* HfCo6Si6 (hafnium cobalt silicide) (space group P6/mmm): r2SCAN (remark: metallic, and in good metals electrons carry most of the heat) Pugh's ductility index (B/G) 1.55, longitudinal sound velocity 7.34 km s⁻¹, transverse wave speed cT 4.32 km s⁻¹, Debye sound velocity vD 4.79 km s⁻¹, Debye temperature θD 628 K, κL,min 1.7 W/(m·K)
* CaAu2S2 (calcium gold sulfide) (space group I4_1/amd): r2SCAN Pugh's ductility index (B/G) 3.06, longitudinal sound velocity 3.01 km s⁻¹, transverse wave speed cT 1.44 km s⁻¹, Debye sound velocity vD 1.62 km s⁻¹, Debye temperature θD 171 K, κL,min 0.41 W/(m·K)
* Rb6AlSb3 (rubidium aluminum antimonide) (space group P2_1/m): r2SCAN+rVV10 Pugh's ductility index (B/G) 1.88, longitudinal sound velocity 2.67 km s⁻¹, transverse wave speed cT 1.49 km s⁻¹, Debye sound velocity vD 1.66 km s⁻¹, Debye temperature θD 145 K, κL,min 0.27 W/(m·K)
* BaSn(AsO4)2 (space group C2/m): r2SCAN Pugh's ductility index (B/G) 1.63, longitudinal sound velocity 4.68 km s⁻¹, transverse wave speed cT 2.72 km s⁻¹, Debye sound velocity vD 3.01 km s⁻¹, Debye temperature θD 362 K, κL,min 0.92 W/(m·K)
* La2Ni3Ru intermetallic (space group R-3m): r2SCAN (remark: metallic, and in good metals electrons carry most of the heat) Pugh's ductility index (B/G) 4.59, longitudinal sound velocity 4.14 km s⁻¹, transverse wave speed cT 1.70 km s⁻¹, Debye sound velocity vD 1.93 km s⁻¹, Debye temperature θD 224 K, κL,min 0.64 W/(m·K)
* Ba3InGaSi2 (space group Imm2): r2SCAN (remark: metallic, and in good metals electrons carry most of the heat) Pugh's ductility index (B/G) 1.60, longitudinal sound velocity 3.75 km s⁻¹, transverse wave speed cT 2.19 km s⁻¹, Debye sound velocity vD 2.43 km s⁻¹, Debye temperature θD 227 K, κL,min 0.45 W/(m·K)
* Y2MnPd9 (space group P4/mmm): r2SCAN (remark: metallic, and in good metals electrons carry most of the heat) Pugh's ductility index (B/G) 2.75, longitudinal sound velocity 4.60 km s⁻¹, transverse wave speed cT 2.28 km s⁻¹, Debye sound velocity vD 2.55 km s⁻¹, Debye temperature θD 299 K, κL,min 0.79 W/(m·K)
* La2Rh2Al intermetallic (space group Cmce): r2SCAN (remark: metallic, and in good metals electrons carry most of the heat) Pugh's ductility index (B/G) 4.88, longitudinal sound velocity 3.72 km s⁻¹, transverse wave speed cT 1.49 km s⁻¹, Debye sound velocity vD 1.69 km s⁻¹, Debye temperature θD 179 K, κL,min 0.47 W/(m·K)
* C12H8Br2CoN4 (space group P-1): r2SCAN+rVV10 Pugh's ductility index (B/G) 3.04, longitudinal sound velocity 2.96 km s⁻¹, transverse wave speed cT 1.41 km s⁻¹, Debye sound velocity vD 1.59 km s⁻¹, Debye temperature θD 206 K, κL,min 0.61 W/(m·K)
* Li7Ge2 (lithium germanide) (space group Cmmm): r2SCAN (remark: metallic, and in good metals electrons carry most of the heat) Pugh's ductility index (B/G) 1.13, longitudinal sound velocity 5.48 km s⁻¹, transverse wave speed cT 3.49 km s⁻¹, Debye sound velocity vD 3.84 km s⁻¹, Debye temperature θD 463 K, κL,min 1.1 W/(m·K)
* BaAuF4 (barium gold fluoride) (space group I4/mcm): r2SCAN Pugh's ductility index (B/G) 3.88, longitudinal sound velocity 3.49 km s⁻¹, transverse wave speed cT 1.53 km s⁻¹, Debye sound velocity vD 1.72 km s⁻¹, Debye temperature θD 195 K, κL,min 0.53 W/(m·K)
* La2RuPt intermetallic (space group P4/mmm): r2SCAN (remark: metallic, and in good metals electrons carry most of the heat) Pugh's ductility index (B/G) 4.30, longitudinal sound velocity 3.50 km s⁻¹, transverse wave speed cT 1.48 km s⁻¹, Debye sound velocity vD 1.67 km s⁻¹, Debye temperature θD 174 K, κL,min 0.44 W/(m·K)
* Ba5PbP2 (barium lead phosphide) (space group I4/mcm): r2SCAN+rVV10 Pugh's ductility index (B/G) 1.58, longitudinal sound velocity 3.11 km s⁻¹, transverse wave speed cT 1.82 km s⁻¹, Debye sound velocity vD 2.02 km s⁻¹, Debye temperature θD 178 K, κL,min 0.33 W/(m·K)
* SrTb2O4 (strontium terbium oxide) (space group Pnma): r2SCAN Pugh's ductility index (B/G) 1.76, longitudinal sound velocity 5.23 km s⁻¹, transverse wave speed cT 2.97 km s⁻¹, Debye sound velocity vD 3.30 km s⁻¹, Debye temperature θD 401 K, κL,min 1.0 W/(m·K)
* Rh4CuZnGa2 intermetallic (space group P4/mmm): r2SCAN (remark: metallic, and in good metals electrons carry most of the heat) Pugh's ductility index (B/G) 2.34, longitudinal sound velocity 5.58 km s⁻¹, transverse wave speed cT 2.91 km s⁻¹, Debye sound velocity vD 3.26 km s⁻¹, Debye temperature θD 410 K, κL,min 1.1 W/(m·K)
* C10H18BrNO4S (space group P2_1): r2SCAN+rVV10 Pugh's ductility index (B/G) 2.27, longitudinal sound velocity 4.02 km s⁻¹, transverse wave speed cT 2.12 km s⁻¹, Debye sound velocity vD 2.37 km s⁻¹, Debye temperature θD 341 K, κL,min 1.1 W/(m·K)
* CaPdSn intermetallic (space group P-62m): r2SCAN (remark: metallic, and in good metals electrons carry most of the heat) Pugh's ductility index (B/G) 2.41, longitudinal sound velocity 4.21 km s⁻¹, transverse wave speed cT 2.18 km s⁻¹, Debye sound velocity vD 2.44 km s⁻¹, Debye temperature θD 258 K, κL,min 0.60 W/(m·K)
* C11H14O4 (space group P2_1): r2SCAN+rVV10 Pugh's ductility index (B/G) 2.11, longitudinal sound velocity 4.36 km s⁻¹, transverse wave speed cT 2.35 km s⁻¹, Debye sound velocity vD 2.63 km s⁻¹, Debye temperature θD 389 K, κL,min 1.2 W/(m·K)
* C6H14ClNO6 (space group P21): r2SCAN+rVV10 Pugh's ductility index (B/G) 2.00, longitudinal sound velocity 3.90 km s⁻¹, transverse wave speed cT 2.14 km s⁻¹, Debye sound velocity vD 2.38 km s⁻¹, Debye temperature θD 345 K, κL,min 1.1 W/(m·K)
* Ba3In3Ga (space group C2/m): r2SCAN (remark: metallic, and in good metals electrons carry most of the heat) Pugh's ductility index (B/G) 1.83, longitudinal sound velocity 2.92 km s⁻¹, transverse wave speed cT 1.64 km s⁻¹, Debye sound velocity vD 1.83 km s⁻¹, Debye temperature θD 164 K, κL,min 0.31 W/(m·K)
* Li2Cu2TeO6 (space group C2/m): r2SCAN Pugh's ductility index (B/G) 1.63, longitudinal sound velocity 5.26 km s⁻¹, transverse wave speed cT 3.06 km s⁻¹, Debye sound velocity vD 3.39 km s⁻¹, Debye temperature θD 458 K, κL,min 1.3 W/(m·K)
* L21 Co2TiAl: r2SCAN (remark: metallic, and in good metals electrons carry most of the heat) Pugh's ductility index (B/G) 1.41, longitudinal sound velocity 7.19 km s⁻¹, transverse wave speed cT 4.34 km s⁻¹, Debye sound velocity vD 4.80 km s⁻¹, Debye temperature θD 618 K, κL,min 1.7 W/(m·K)
* HfTiPd2Cu2In2 (space group P-4m2): r2SCAN (remark: metallic, and in good metals electrons carry most of the heat) Pugh's ductility index (B/G) 3.60, longitudinal sound velocity 4.45 km s⁻¹, transverse wave speed cT 2.01 km s⁻¹, Debye sound velocity vD 2.26 km s⁻¹, Debye temperature θD 266 K, κL,min 0.73 W/(m·K)
* SrPd4As3 (strontium palladium arsenide) (space group P4/mmm): r2SCAN (remark: metallic, and in good metals electrons carry most of the heat) Pugh's ductility index (B/G) 3.18, longitudinal sound velocity 4.27 km s⁻¹, transverse wave speed cT 2.01 km s⁻¹, Debye sound velocity vD 2.26 km s⁻¹, Debye temperature θD 254 K, κL,min 0.65 W/(m·K)